{"formula": "antifluorite K2Te(110) covered by fcc Au(110), lattice match 2", "xc": "r2SCAN+rVV10", "remark": "this method failed a lab check: work of separation", "W_sep [J m-2]": 1.04}
{"formula": "tetragonal AlInP2(112) [zincblende (110)] covered by tetragonal SnO2(100)", "xc": "r2SCAN+rVV10", "W_sep [J m-2]": 1.43, "shortest film–substrate distance [angstrom]": 1.68, "interfacial dipole shift [eV]": 0.437}